Computed values

Q: What does MACE-MPA-0 (machine-learned potential) give for CuLiPd6Pt4 [I4/mmm, No. 139]?
A: The cell volume per atom is 14.9 Å^3/atom.

Q: What does DFT-r2SCAN give for AgAuO4Sr2 [C2/m, No. 12]?
A: The E_f is -1.65 eV per atom.

Task: estimate the WC result for CuPtTiW [Pmmm, No. 47].
Answer: cell volume per atom 14.3 Å^3/atom

Q: What does DFT-HSE06 give for BrSTb [Pmmn, No. 59] (remark: not the ground state)?
A: The net magnetization is 2.00 μ_B/atom.

Task: estimate the r²SCAN+D3(BJ) result for fluorine (F) [Cmce, No. 64] (under 3 GPa pressure).
Answer: cell volume per atom 11.4 Å^3/atom

Q: What does PET-OMat-S (machine-learned potential) give for GeRhV [F-43m, No. 216]?
A: The VRH shear modulus G is 63.54 GPa, the aggregate Young's modulus Y (VRH) is 169.2 GPa, the second-order elastic constant C11 is 229.2 GPa, the second-order elastic constant C12 is 136.3 GPa, the second-order elastic constant C44 is 78.37 GPa and the Hill-averaged Poisson ratio is 0.331.

Task: estimate the r²SCAN+D3(BJ)-ATM result for thortveitite-type scandium pyrogermanate.
Answer: mean high-frequency relative permittivity 3.577 and static refractive index n(0) averaged over directions 1.891
In the lab, it shows a refractive index of 1.847.

Q: What does DFT-r2SCAN give for AsLaPt [I41md, No. 109] ((110) plane strained biaxially by +1.5%)?
A: The εzz (z normal to the (110) plane) is -1.470 %.

Q: What does PET-OMat-S (machine-learned potential) give for PdPtRhZr [Pmmm, No. 47]?
A: The B0 is 195 GPa.

Task: estimate the rev-vdW-DF2 result for CSbZr2 [P63/mmc, No. 194].
Answer: cell volume per atom 17.9 Å^3/atom

Q: What does DFT-PBEsol give for O2SbY2 [I4/mmm, No. 139]?
A: The B0 is 80 GPa.

Task: estimate the DFT-PBEsol result for CdBe4SSe4 [I-4m2].
Answer: total (electronic + ionic) dielectric constant 8.9

Task: estimate the mBEEF result for InNi3Zn2 [R-3m, No. 166] (remark: doubtful: it includes the strain energy of another functional's geometry).
Answer: E_f 0.06 eV per atom

Task: estimate the MACE-MPA-0 (machine-learned potential) result for Ba3SrHf2Se6S2 [C2].
Answer: cell volume per atom 33.3 Å^3/atom

Task: estimate the MACE-MPA-0 (machine-learned potential) result for W2PtNi [Pmm2].
Answer: E_f -0.07 eV per atom

Q: What does DFT-HSE06 give for ordered Cs0.5Na0.5CdAs [P-3m1, No. 164]?
A: The ρ_calc is 5.114 g/cm³, the average nearest-neighbor distance ⟨dNN⟩ is 2.937 Å, the lattice constant a is 4.589 Å, the c is 9.445 Å and the mean distance between the sodium site and the 12 closest atoms is 3.196 Å.